Q: What does r2SCAN give for La4Rh8P9 (space group Cmcm)?
A: The absorptive part of the interband relative permittivity at 3 eV is 13 and the absorptive part of the interband relative permittivity at 5 eV is 9.1.

Task: estimate the r²SCAN+U result for BaSrMn2O6 (space group P63/mmc).
Answer: net spin moment 0.00 μ_B/atom